Calculated properties

When TaNb3As2Bi2 (space group Pmm2) is calculated with r²SCAN, the lowest zone-centre optic mode frequency (negative when imaginary) is 46.53 cm-1.

We ran LDA on cubic barium zirconate (under uniaxial strain of +2.4% in the [111] direction) and found that its lowest zone-centre optic mode frequency (negative when imaginary) is 81.45 cm-1 and its mean clamped-ion dielectric constant is 4.934. When unstrained BaZrO3 (Pm-3m) is measured, the electronic permittivity is 4.

We ran PBEsol on cubic barium titanate (space group Pm-3m, No. 221) (remark: doubtful) and found that its lowest zone-centre optic mode frequency (negative when imaginary) is -197.4 cm-1.

We ran optB88-vdW on LiRh2As (space group Fm-3m, No. 225) and found that its lowest zone-centre optic mode frequency (negative when imaginary) is 156.6 cm-1.